Task: estimate the HSE06 result for Cu4AlGa2BS8 in C2, monoclinic ((001) biaxial strain, ε = -1%).
Answer: calculated bandgap energy 2.84 eV